First-principles data

| crystal | space group | method | remark | density of states within about 0.2 eV of the Fermi level [states/eV per atom] |
|---|---|---|---|---|
| tetragonal Cu$_{3}$AlS$_{4}$ | I-42m, tetragonal | OFR2 | doubtful: the average over energy may be far from the value at the Fermi level itself, and can even change the other way | 0.712 |
| monoclinic TiWPtCu | Pm, monoclinic | EV93 | - | 0.635 |
| tetragonal Pd$_{8}$CuAg | P4/m, tetragonal | PBEsol | - | 1.657 |
| cubic SrZn$_{5}$ | F-43m, cubic | PBEsol | - | 0.383 |